Simulation summary

With DD-RSH-CAM, we obtain for a Ca substitutional on Al (Ca_Al) in Al8SbAs7 (#216) (ordered alloy, 16e site, CN = 4 (As), mean bond 2.48 Å) (remark: this method missed its lab check) a highest stable charge of 0.00 e and a lowest stable charge of -1 e. With DD-RSH-CAM, we obtain for interstitial Pd in 1T-HfS2 (P-3m1) (remark: a lower state may be missing; a further charge may be stable; this method missed its lab check) a highest stable charge of 2 e and a lowest stable charge of 0.00 e. Calculations on Er on Zr's site in monoclinic ZrO2 (P21/c) with DD-RSH-CAM (remark: a charge may not be stable; a further charge may be stable; this method missed its lab check) yield a highest stable charge of 2 e. Calculations on interstitial K in 2H-MoSe2 (P63/mmc) with r2SCAN+rVV10 with HSE06 band edges (remark: a lower state may be missing) yield a highest stable charge of 1 e and a lowest stable charge of 0.00 e. With r2SCAN with HSE06 band edges, we obtain for a Ge substitutional on Al (Ge_Al) in GaAl3P4 (#215) (ordered phase of the alloy) (remark: this method missed its lab check) a highest stable charge of 1 e and a lowest stable charge of 0.00 e. Calculations on an O interstitial (O_i) in Mg3CdTe4 (#215) (ordered phase of the alloy) with r2SCAN+rVV10 with HSE06 band edges (remark: a lower state may be missing) yield a highest stable charge of 1 e and a lowest stable charge of -2 e. Calculations on a Re substitutional on C (Re_C) in Si2CN4 (#41) with hybrid DFT (HSE06) (remark: a charge may not be stable; the carriers may be the host's own) yield a highest stable charge of 3 e. With r2SCAN with HSE06 band edges, we obtain for Er on Al's site in Al7BN8 (Cm) (an ordered alloy, on the 4b site with 4 N neighbours at a mean 1.90 Å) (remark: a further charge may be stable) a highest stable charge of 2 e. Calculations on a Si substitutional on S (Si_S) in Ge4SeS3 (#2) (alloy with ordered site occupancy, 2i crystallographic site with 3 adjacent germanium atoms, 2.44 Å away on average) with r2SCAN+rVV10 with HSE06 band edges (remark: a further charge may be stable; a charge may not be stable) yield a highest stable charge of 4 e. With r2SCAN+rVV10 with HSE06 band edges, we obtain for interstitial Mn in wurtzite CdSe (P63mc) (remark: a lower state may be missing; a further charge may be stable) a highest stable charge of 2 e and a lowest stable charge of 0.00 e. With hybrid DFT (HSE06), we obtain for a N interstitial (N_i) in 2H-MoTe2 (#194) (remark: a lower state may be missing; this method missed its lab check) a highest stable charge of 1 e and a lowest stable charge of -1 e. Calculations on a Ni substitutional on Sc (Ni_Sc) in cubic Sc2O3 (substitutional site 8a, coordination number 6 with O ligands, mean bond length at the site 2.12 Å) with r2SCAN with HSE06 band edges (remark: a further charge may be stable; this method missed its lab check) yield a highest stable charge of 1 e and a lowest stable charge of -3 e. Calculations on a Pb substitutional on Ga (Pb_Ga) in GaAlSb2 (#115) (ordered phase of the alloy) with hybrid DFT (HSE06) (remark: this method missed its lab check) yield a highest stable charge of 1 e and a lowest stable charge of 0.00 e. With DD-RSH-CAM, we obtain for a Mn substitutional on Al (Mn_Al) in CuAu-ordered GaAlAs2 (#115) (ordered phase of the alloy) (remark: this method missed its lab check) a highest stable charge of 0.00 e and a lowest stable charge of -1 e. Calculations on a Co substitutional on In (Co_In) in ZnInGaO4 (#160) with r2SCAN with HSE06 band edges (remark: a further charge may be stable; this method missed its lab check) yield a highest stable charge of 1 e and a lowest stable charge of -1 e. Calculations on an Ag substitutional on Sb (Ag_Sb) in stibnite (Sb2S3) (4c Wyckoff site, 6 S neighbors, mean distance 2.84 Å) with r2SCAN+rVV10 with HSE06 band edges (remark: a lower state may be missing; a further charge may be stable) yield a highest stable charge of 2 e. With hybrid DFT (HSE06), we obtain for Sr on Zr's site in HfZrO4 (P-1) (an ordered alloy) (remark: a further charge may be stable) a highest stable charge of 1 e and a lowest stable charge of -2 e. With r2SCAN+rVV10 with HSE06 band edges, we obtain for a K interstitial (K_i) in zinc-blende CdTe (remark: a lower state may be missing) a highest stable charge of 1 e and a lowest stable charge of 0.00 e.